tetragonal CoCu<sub>2</sub>Al<sub>2</sub> (I4mm) by DFT-HSE06 => density of electronic states g(E) within roughly 0.2 eV on either side of the Fermi level 0.270 states/eV per atom, spin polarization near the Fermi level -29.51 %, largest atomic spin magnetic moment 1.630 μ_B
monoclinic Na<sub>7</sub>Ag<sub>5</sub>Sb<sub>4</sub>O<sub>16</sub> (P2) by HISS (remark: doubtful: it includes the strain energy of another functional's geometry) => E<sub>mix</sub> (ref. Ag<sub>3</sub>SbO<sub>4</sub> and Na<sub>3</sub>SbO<sub>4</sub>, both P4122) -12.16 meV atom⁻¹
Au3Cu (Pm-3m), Nb substituting for Cu, 1 in 8 by DFT-HSE06 => density of electronic states g(E) within roughly 0.4 eV on either side of the Fermi level 0.369 states/eV per atom
orthorhombic Zn<sub>3</sub>Ga<sub>2</sub>Ge<sub>3</sub>N<sub>8</sub> (Cmm2), substitutional In impurity at the Ge site (In<sub>Ge</sub>) (site 2 of 2), site fraction 1/6 by DFT (LDA) => density of electronic states g(E) within roughly 0.4 eV on either side of the Fermi level 0.145 states/eV per atom
monoclinic ordered MoS<sub>0.6</sub>Se<sub>1.4</sub> (Cm), 2D form, 1-layer by DFT-r2SCAN (remark: doubtful) => valence band maximum below the vacuum level 5.76 eV
rhombohedral silver indium selenide (R3m), (11-20) surface, t<sub>film</sub> = 8.6 Å by HSE03 => calculated band gap E<sub>g</sub> 1.36 eV [observed: bulk AgInSe2 (I-42d): band gap = 1.18 eV]
tetragonal CoPdZn<sub>6</sub> (P4/mmm), substitutional Pt impurity at the Pd site (Pt<sub>Pd</sub>), site fraction 1/4 by DFT-r2SCAN => a 3.867 Å, c lattice constant 7.159 Å, mean distance between the dopant and its 12 nearest neighbours 2.706 Å, per-atom volume change ΔV/V<sub>0</sub> 1.779 %
cubic RuCoGaGe (F-43m), (110) surface, t<sub>film</sub> = 6.2 Å by SevenNet-0 (machine-learned potential) => surface energy 1.07 J m⁻²